First-principles data

r²SCAN+rVV10 run on mono-Cl-terminated Ge(100)-(2×1) (one Cl bonded to each dimer atom), etch step (*Ge)2(*GeCl)GeCl + HCl(g) → (*Ge)(*GeCl)GeCl2 + *GeH (HCl breaking the Ge-Ge back bond), 1.28 nm² supercell finished: new Ge–Cl bond length in the product = 2.16 Å, new Ge–H bond length in the product = 1.53 Å